Compound  Symmetry  Case  Theory  Result
MoSeTe  P-3m1  biaxial ε_∥ = +3%, (0001) plane  HSE06@PBE  calculated smallest direct gap 1.541 eV
CsInP2S6  Imm2  -  mBJ  hole mass (harmonic mean over directions) 0.950 m_e